Computed values

| Formula | System | Method | Remark | Molecular adsorption energy (negative if bound) [eV] |
|---|---|---|---|---|
| non-crystalline SiO2 with 4.1 surface OH groups per square nanometer | MoOF4 adsorbed on a full inhibitor layer of (dimethylamino)trimethylsilane (bound by SiMe3(NMe2) + H* → SiC3H9* + C2H7N; 2.8 per nm²), 1.45 nm² supercell | rev-vdW-DF2//r2SCAN+rVV10 | not checked against measurements; one patch of a glass that a learned potential made; the slab has a lower form | -0.40 |
| hydroxylated m-ZrO2(-111), bridging OH coverage 4.5 nm⁻² | tetrakis(dimethylamido)hafnium adsorbed on a full inhibitor layer of acetylacetone (enol) (bound by Hacac + OH* → C5H7O2* + H2O; 3.0 per nm²), 1.33 nm² supercell | HSE06-D3(BJ)//r2SCAN+rVV10 | not checked against measurements | -0.66 |
| clean (111) facet of Cu | tetrakis(dimethylamido)hafnium adsorbed on a full inhibitor layer of 1,3-dimethylimidazol-2-ylidene (bound by IMe → C5H7N2* + ½ H2; 3.4 per nm²), 1.48 nm² supercell | optB88-vdW//r2SCAN+rVV10 | not checked against measurements | -0.94 |
| TiN (100), bare | pyrrole adsorbed, 1.16 nm² supercell | optB88-vdW//r2SCAN+rVV10 | not checked against measurements | -0.77 |
| clean (110) facet of W | Mo(CO)6 adsorbed on a full inhibitor layer of ethanol (bound by EtOH → C2H5O* + ½ H2; 6.7 per nm²), less one molecule per cell,, 1.48 nm² supercell | rev-vdW-DF2//r2SCAN+rVV10 | not checked against measurements; the reference layer relaxed to a lower form | -0.26 |
| clean (110) facet of Mo | tetrakis(dimethylamido)molybdenum adsorbed on a full inhibitor layer of (dimethylamino)trimethylsilane (bound by SiMe3(NMe2) → SiC5H14N* + ½ H2; 2.0 per nm²), less one molecule per cell,, 1.54 nm² supercell | rev-vdW-DF2//r2SCAN+rVV10 | not checked against measurements | -2.70 |
| a-MoO3 with 4.1 OH/nm² (Mo native oxide model) | 3-hexyne adsorbed, 1.46 nm² supercell | optB88-vdW//r2SCAN+rVV10 | not checked against measurements; one patch of a glass that a learned potential made | -0.71 |
| bare Ru(0001) | trimethylaluminium adsorbed on a full inhibitor layer of butanethiol (bound by BuSH → C4H9S* + ½ H2; 5.7 per nm²), less one molecule per cell,, 1.57 nm² cell | rev-vdW-DF2//r2SCAN+rVV10 | not checked against measurements | -0.37 |
| non-crystalline Si3N4 with 4.3 surface NH2 and 4.3 surface NH per square nanometer | 1,2-ethanedithiol adsorbed, 1.16 nm² supercell | HSE06-D3(BJ)//r2SCAN+rVV10 | not checked against measurements; one patch of a glass that a learned potential made; the slab has a lower form | -0.92 |
| non-crystalline Al2O3 with 7.2 surface OH groups per square nanometer | Mo(CO)6 adsorbed on a full inhibitor layer of methanethiol (bound by MeSH + OH* → CH3S* + H2O; 4.5 per nm²), less one molecule per cell,, 1.11 nm² supercell | optB88-vdW//r2SCAN+rVV10 | not checked against measurements; includes a rearrangement of the surface; one patch of a glass that a learned potential made; the slab has a lower form | -0.84 |
| Ru(0001) surface covered by disordered RuO2 with 3.8 OH/nm² (Ru native-oxide model) | aniline adsorbed, 1.57 nm² supercell | optB88-vdW//r2SCAN+rVV10 | not checked against measurements; its electronic state is in doubt; one patch of a glass that a learned potential made | -1.77 |
| non-crystalline InGaZnO4 with 6.9 surface OH groups per square nanometer | bis(ethylcyclopentadienyl)ruthenium adsorbed on a full inhibitor layer of (dimethylamino)trimethylsilane (bound by SiMe3(NMe2) + H* → SiC3H9* + C2H7N; 3.4 per nm²), 1.16 nm² supercell | HSE06-D3(BJ)//r2SCAN+rVV10 | not checked against measurements; crowded by its periodic images; one patch of a glass that a learned potential made; the slab has a lower form | -0.77 |